Calculated properties

Within LAK on r²SCAN+rVV10 geometries, γ-InSe (R3m) with 3.12 at.% of the Se sublattice occupied by Cl (5.3×10^20 cm^-3) (bulk layered crystal, neutral dopants (q = 0) in a periodic array, site coordinated by 3 In in the higher-z half of its layer, cell vectors fixed at the undoped r2SCAN+rVV10 lattice, no spin-orbit interaction) (remark: not checked against measurements; the sampled k-points may miss some valleys) is found to have an EF − EC (undoped host with the same number of electrons in jellium) of 0.650 eV.
Al on Hf's site next to In on Hf's site in monoclinic HfO2 (P21/c) (charge -2) was studied in r2SCAN, where its Bader atomic charge at a single O site (distance to defect centre: 0.8 Å) equals -1.41 e, its Bader atomic charge at a single O site (distance to defect centre: 2.2 Å) equals -1.38 e, its Bader atomic charge at a single O site (distance to defect centre: 2.3 Å) equals -1.40 e, its Bader atomic charge at a single O site (distance to defect centre: 2.4 Å) equals -1.33 e, its Bader atomic charge at a single Hf site (distance to defect centre: 2.8 Å) equals 2.63 e and its Bader atomic charge at a single Hf site (distance to defect centre: 3.0 Å) equals 2.64 e.
Within HSE06 on r²SCAN geometries, an O atom (bonded to 3 In; to 2 In and 1 Ga without the defect; 2.26 Å from the defect) at interstitial H (charge -1; as H on metal; nearest metals Ga at 1.5 Å, In at 2.3 Å, Ga at 3.4 Å, Ga at 3.7 Å and Zn at 3.8 Å) in amorphous mixed oxide of indium, gallium and zinc in the atomic proportions 3:2:1 (remark: such values missed their lab check; a learned potential made the glass; usually not the lowest form at this charge; includes a lasting rearrangement of the glass) is found to have a ¹⁷O quadrupolar coupling constant C_Q of 5.86 MHz.
an extra Sb atom in amorphous Ru46W28N26 (relaxed from the largest voids, mean over sites) was studied in r2SCAN (remark: this method missed its lab check; a learned potential made the glass; single hops understate the barrier to diffusion), where its lowest barrier for a single hop equals 1.56 eV.